DFT results

Compound & Symmetry & Case & Theory & Remark & Result \\
\hline
reaction HCOOH* → HCO* + OH* on Ru(0001) precovered with 1.9 (MeCp) per nm² & - & 1.59 nm² cell & RPBE//rev-vdW-DF2 & not checked against measurements; an adsorbed state may be short-lived & reaction energy E_rxn, non-interacting separate adsorbates -0.32 eV \\
bilayer of WSiGeN4 (N-Si-N-W-N-Ge-N from the bottom) on WSi2N4 in AbBcBbA CbBaBbC stacking & - & sites lettered from the bottom, anions in capitals, strained to a common lattice & r2SCAN+rVV10 & not checked against measurements & relative stacking energy, referenced to AbBcBbA BaAcAaB 44.85 meV per unit cell; vertical separation between the closest atomic planes of neighboring layers 3.127 Å; ΔV (top vacuum − bottom vacuum) -553.6 mV; frequency of the shearing vibration between rigid layers 7.9 1/cm; rigid-layer compressional mode frequency 25.6 1/cm; net electron gain of the top layer from the bottom layer 0.00 ×10¹² cm⁻² \\
monoclinic HfO2 & P21/c & N on O's site next to a vacancy of O, on the O site with 3 Hf neighbours at a mean 2.08 Å and the O site with 3 Hf neighbours at a mean 2.08 Å, net spin 0 μB at charge +3 and 1 μB at charge +2, in a metastable form at charge +3 & hybrid DFT (HSE06) & a lower electronic state was found; one charge is never the lowest (negative U); the carrier changes its orbital on the way; one vibration describes it poorly; such barriers missed their lab check, and real ones can be far lower & Eb (Marcus), electron capture, q = +3 0.19 eV \\
Ni₂Si & Pnma & zinc substituting for nickel (Zn_Ni), the lowest of the inequivalent sites & PBEsol on r2SCAN geometries & not checked against measurements & solution energy of Zn relative to bulk Zn and bulk Ni 1.25 eV \\
pristine Ag(111) & - & ordered monolayer of the carboxylic acid C7H5F9O2 (R-COOH → RCOO* + ½ H2, R = 1H,1H,2H,2H-perfluorohexyl), 2.32 molecules per nm², 1 per cell & rev-vdW-DF2 & not checked against measurements & ΔE_rxn per molecule (vs uncoated surface + gas, negative if favourable) -0.62 eV; energy change per unit area on reaction of the gas with the uncoated surface (negative if energy is released) -1.4 eV/nm²; work function of the bare surface 4.78 eV \\
diamond cubic Si & Fd-3m & gold-chromium pair (Au_Si–Crᵢ), charge -1, spin 2, about Cs symmetry, nucleus: Au with 4 Si at 2.32 to 2.48 Å and 1 Cr at 2.59 Å, part of the defect, 2.59 Å from the atom with the most spin & r2SCAN on HSE06 geometries & sensitive to the k-mesh & integrated spin magnetization in the atom's Voronoi volume -0.100 electrons \\
amorphous In-Zn oxide (In:Zn = 2:1) & - & In atom (bonded to 5 O at 2.08 to 2.22 Å), defect-free, quenched sample 5 & r2SCAN with semicore states & such values missed their lab check, which had only other elements; a learned potential made the glass & C_Q (e²qQ/h) of ¹¹⁵In 137 MHz \\
amorphous indium gallium zinc oxide with an atomic ratio of In:Ga:Zn = 1:4:1 & - & O atom (bonded to 2 In and 1 Ga; 3.02 Å from the defect) at an O vacancy holding one H (charge +1; as H on metal; the missing O was bonded to 3 Ga; nearest metals Ga at 1.8 Å, Ga at 2.0 Å, Ga at 2.5 Å, Ga at 3.4 Å and In at 3.6 Å) & HSE06 on r2SCAN geometries & such values missed their lab check; a learned potential made the glass & ¹⁷O NMR quadrupolar coupling parameter C_Q 6.13 MHz \\
ordered In₀.₂₅Al₀.₇₅As & P-43m & iridium substituting for aluminum (Ir_Al), an ordered alloy & hybrid DFT (HSE06) & spin-orbit coupling matters here, and is left out; less sure for a partly filled d or f shell; a charge may not be stable & (+1/+2) level relative to the valence band maximum 0.12 eV; (+1/+2) level's depth below the conduction band minimum 2.03 eV \\
monoclinic ZrO2 & P21/c & Y on Zr's site, net spin 2 μB at charge +1 and 1 μB at charge 0, in a metastable form at charge +1 & hybrid DFT (HSE06) & the same atoms are lower as another defect; such values missed their lab check & energy of the effective phonon mode at charge +1, 1D configuration coordinate for the +1/0 transition 32 meV; relaxation energy in charge state 0, from the equilibrium geometry of charge state +1 1.21 eV; S (q = 0, from the q = +1 geometry) 28; energy of the effective phonon mode at charge 0, 1D configuration coordinate for the +1/0 transition 37 meV; emission linewidth at 0 K for electron capture by the +1 charge state 0.58 eV \\
Al₃Li & Pm-3m & nitrogen-vacancy pair (Nᵢ–V_Li) & r2SCAN + defect scattering theory & not checked against measurements & residual resistivity per atomic percent in the dilute limit 9.77 μΩ cm per at.% \\
chlorine-on-oxygen substitutional defect in amorphous indium-gallium-zinc oxide (In:Ga:Zn molar ratio of 1:3:2) & - & at an O site originally bonded to Ga at 1.89 Å, Zn at 1.99 Å, Zn at 1.99 Å, Zn at 2.00 Å & hybrid DFT (HSE06) & a learned potential made the glass; not checked against measurements; one site in one model; may include the glass's own relaxation; includes a lasting rearrangement of the glass & Fermi level, counted upwards from the conduction band minimum, at which the ion takes two electrons and parts into a neutral O vacancy and a distant ion (charge +1) 0.38 eV \\
HfZrO4 & Pc & N on O's site next to a vacancy of O, polar orthorhombic phase, Hf and Zr in alternate (001) planes, charge 0, spin 1/2, on the O site with 1 Hf and 2 Zr at a mean 2.11 Å and the O site with 2 Hf and 2 Zr at a mean 2.19 Å, about C1 symmetry, nucleus: Hf with 6 O at 2.06 to 2.27 Å and 1 N at 2.15 Å, 6.39 Å from the atom with the most spin & hybrid DFT (HSE06) & - & integrated spin magnetization in the atom's Voronoi volume 0.009 electrons; s contribution to the site's PAW-sphere spin magnetisation 0.001 electrons; net p-electron spin within the atom's projector augmented-wave sphere 0.001 electrons; integrated d spin density inside the atomic PAW sphere 0.008 electrons \\
a-Ga-Zn-O (cation ratio Ga:Zn = 2:1) & - & Zn atom (bonded to 4 O at 1.95 to 2.04 Å), defect-free, quenched sample 7 & r2SCAN with semicore states & such values missed their lab check; a learned potential made the glass & ⁶⁷Zn quadrupolar coupling constant C_Q -15.9 MHz \\
Ir(111) with one fcc-bound O atom per four top-layer Ir atoms (2×2 periodicity) & - & surface Ir atom (bonded to 9 Ir, and to Br and Ti of the adsorbate; 1.2 Å below the adsorbate-free surface's top heavy atom) beside intact adsorbed TiBr4, coverage 0.98 per nm² & r2SCAN ΔSCF on r2SCAN+rVV10 geometries & its lab check passed, but had no case like this; at best metastable, as a reacted form is lower; a bond of the surface opens & Ir 4f7/2 binding energy (referenced to the Fermi level, calibrated to one measured line) 60.53 eV; Ir 4f7/2 relative binding energy (substrate line set to zero) -0.28 eV; initial-state contribution to the substrate-referenced iridium 4f7/2 binding-energy shift -0.30 eV; relaxation contribution to the Ir 4f7/2 chemical shift with respect to the substrate peak 0.02 eV \\
oxidative addition reaction Ru(PF₃)₄ + CH₄ → RuH(CH₃)(PF₃)₄ in the gas phase & - & - & PW6B95-D3(BJ)//ωB97X-D3(BJ) & the same calculation in ωB97M-V missed its lab check on activation energies & enthalpy of activation at 298 K (singlet pathway, from separated reactants) 32.7 kJ/mol \\